Simulation summary

HSE06 with spin–orbit coupling gives holes in SrBi2O6 (P-31m) (remark: The holes are so heavy that they may hop rather than move in bands, which the calculation assumes) a thermoelectric power (TEP) at 900 K with doping of 1e+18 per cubic centimetre of 930 μV K⁻¹, a thermoelectric power (TEP) at 900 K with doping of 1e+19 per cubic centimetre of 732 μV K⁻¹, a thermoelectric power (TEP) at 900 K with doping of 1e+20 per cubic centimetre of 533 μV K⁻¹ and a thermoelectric power (TEP) at 900 K with doping of 1e+21 per cubic centimetre of 336 μV K⁻¹.

HSE06 with spin–orbit coupling gives CB electrons in BiAsSe$_3$ (No. 11) a thermoelectric power (TEP) at 900 K with doping of 1e+18 per cubic centimetre of 26 μV K⁻¹.

HSE06 with spin–orbit coupling gives valence-band holes in BiSbTe$_3$ (No. 10) a thermoelectric power (TEP) at 900 K with doping of 1e+18 per cubic centimetre of 31 μV K⁻¹ and a thermoelectric power (TEP) at 900 K with doping of 1e+21 per cubic centimetre of 91 μV K⁻¹.

r2SCAN with spin–orbit coupling gives valence-band holes in Sn$_3$As$_2$Te$_2$S$_4$ (No. 166) (remark: The undoped crystal's own electrons and holes change the coefficient by 10 μV/K or more up to 10¹⁸ per cm³ at 300 K, up to 10¹⁹ at 600 K and up to 10²⁰ at 900 K, and the second set's often at heavier doping and lower temperature too. Those values hang on the gap, and on giving electrons and holes the same relaxation time. r2SCAN usually makes a gap too narrow. HSE06 gives these bands a gap of 0.18 eV) a thermoelectric power (TEP) at 900 K with doping of 1e+21 per cubic centimetre of 95 μV K⁻¹.

r2SCAN with spin–orbit coupling predicts that holes in BiTeSe3 (P21/m) (remark: The undoped crystal's own electrons and holes change the coefficient by 10 μV/K or more up to 10²¹ per cm³ at 300 K, up to 10²¹ at 600 K and up to 10²¹ at 900 K, and the second set's often at heavier doping and lower temperature too. Those values, of which some even have their sign reversed, hang on the overlap, and on giving electrons and holes the same relaxation time. r2SCAN can close a real gap. HSE06 gives these bands no gap) has a thermoelectric power (TEP) at 900 K with doping of 1e+18 per cubic centimetre of -4 μV K⁻¹, a thermoelectric power (TEP) at 900 K with doping of 1e+19 per cubic centimetre of -4 μV K⁻¹ and a thermoelectric power (TEP) at 900 K with doping of 1e+20 per cubic centimetre of -4 μV K⁻¹.

r2SCAN with spin–orbit coupling predicts that valence-band holes in Cu$_2$Te$_2$Se$_5$ (No. 12) (remark: The undoped crystal's own electrons and holes change the coefficient by 10 μV/K or more up to 10²¹ per cm³ at 300 K, up to 10²¹ at 600 K and up to 10²¹ at 900 K, and the second set's often at heavier doping and lower temperature too. Those values hang on the overlap, and on giving electrons and holes the same relaxation time. r2SCAN can close a real gap) has a thermoelectric power (TEP) at 900 K with doping of 1e+19 per cubic centimetre of 11 μV K⁻¹.

r2SCAN with spin–orbit coupling gives valence-band holes in BaAl$_2$Si$_2$ (No. 63) (remark: The undoped crystal's own electrons and holes change the coefficient by 10 μV/K or more up to 10²¹ per cm³ at 300 K, up to 10²¹ at 600 K and up to 10²¹ at 900 K, and the second set's often at heavier doping and lower temperature too. Those values, of which some even have their sign reversed, hang on the overlap, and on giving electrons and holes the same relaxation time. r2SCAN can close a real gap) a thermoelectric power (TEP) at 900 K with doping of 1e+18 per cubic centimetre of -4 μV K⁻¹, a thermoelectric power (TEP) at 900 K with doping of 1e+19 per cubic centimetre of -4 μV K⁻¹ and a thermoelectric power (TEP) at 900 K with doping of 1e+21 per cubic centimetre of 12 μV K⁻¹.

HSE06 with spin–orbit coupling gives valence-band holes in Ag$_2$CdSnS$_4$ (No. 6) a thermoelectric power (TEP) at 900 K with doping of 1e+18 per cubic centimetre of -146 μV K⁻¹, a thermoelectric power (TEP) at 900 K with doping of 1e+19 per cubic centimetre of 192 μV K⁻¹, a thermoelectric power (TEP) at 900 K with doping of 1e+20 per cubic centimetre of 284 μV K⁻¹ and a thermoelectric power (TEP) at 900 K with doping of 1e+21 per cubic centimetre of 132 μV K⁻¹.

HSE06 with spin–orbit coupling gives valence-band holes in YAsTe (No. 62) a thermoelectric power (TEP) at 900 K with doping of 1e+21 per cubic centimetre of 8 μV K⁻¹.

HSE06 with spin–orbit coupling gives holes in tetradymite-type Sb2Te2Se (R-3m) a thermoelectric power (TEP) at 900 K with doping of 1e+18 per cubic centimetre of 25 μV K⁻¹.

HSE06 with spin–orbit coupling gives valence-band holes in FeSn$_2$(CN)$_6$ (No. 147) a thermoelectric power (TEP) at 900 K with doping of 1e+18 per cubic centimetre of 822 μV K⁻¹, a thermoelectric power (TEP) at 900 K with doping of 1e+19 per cubic centimetre of 624 μV K⁻¹, a thermoelectric power (TEP) at 900 K with doping of 1e+20 per cubic centimetre of 426 μV K⁻¹ and a thermoelectric power (TEP) at 900 K with doping of 1e+21 per cubic centimetre of 230 μV K⁻¹.

r2SCAN with spin–orbit coupling gives CB electrons in Bi$_2$Te$_3$ (No. 164) (remark: The undoped crystal's own electrons and holes change the coefficient by 10 μV/K or more up to 10¹⁸ per cm³ at 300 K, up to 10¹⁹ at 600 K and up to 10²⁰ at 900 K, and the second set's often at heavier doping and lower temperature too. Those values hang on the gap, and on giving electrons and holes the same relaxation time. r2SCAN usually makes a gap too narrow. HSE06 gives these bands a gap of 0.11 eV) a thermoelectric power (TEP) at 900 K with doping of 1e+18 per cubic centimetre of -26 μV K⁻¹.

HSE06 with spin–orbit coupling gives electrons in MoCr2Si6 (C222) a thermoelectric power (TEP) at 900 K with doping of 1e+18 per cubic centimetre of -536 μV K⁻¹, a thermoelectric power (TEP) at 900 K with doping of 1e+19 per cubic centimetre of -565 μV K⁻¹, a thermoelectric power (TEP) at 900 K with doping of 1e+20 per cubic centimetre of -373 μV K⁻¹ and a thermoelectric power (TEP) at 900 K with doping of 1e+21 per cubic centimetre of -199 μV K⁻¹.

DFT-HSE06 predicts that holes in Dy3AlC (Pm-3m) has a thermoelectric power (TEP) at 900 K with doping of 1e+18 per cubic centimetre of -21 μV K⁻¹, a thermoelectric power (TEP) at 900 K with doping of 1e+19 per cubic centimetre of -19 μV K⁻¹, a thermoelectric power (TEP) at 900 K with doping of 1e+20 per cubic centimetre of -2 μV K⁻¹ and a thermoelectric power (TEP) at 900 K with doping of 1e+21 per cubic centimetre of 93 μV K⁻¹.

HSE06 with spin–orbit coupling gives CB electrons in BaAgVS$_4$ (No. 11) a thermoelectric power (TEP) at 900 K with doping of 1e+18 per cubic centimetre of -769 μV K⁻¹, a thermoelectric power (TEP) at 900 K with doping of 1e+19 per cubic centimetre of -571 μV K⁻¹, a thermoelectric power (TEP) at 900 K with doping of 1e+20 per cubic centimetre of -374 μV K⁻¹ and a thermoelectric power (TEP) at 900 K with doping of 1e+21 per cubic centimetre of -186 μV K⁻¹.

r2SCAN with spin–orbit coupling gives valence-band holes in Fe(C$_4$H$_4$N$_8$)(SCN)$_2$·2H$_2$O (No. 2) (remark: The undoped crystal's own electrons and holes change the coefficient by 10 μV/K or more up to 10¹⁹ per cm³ at 600 K and up to 10²⁰ at 900 K, and the second set's often at heavier doping and lower temperature too. Those values hang on the gap, and on giving electrons and holes the same relaxation time. r2SCAN usually makes a gap too narrow; The holes are so heavy that they may hop rather than move in bands, which the calculation assumes) a thermoelectric power (TEP) at 900 K with doping of 1e+18 per cubic centimetre of 3 μV K⁻¹.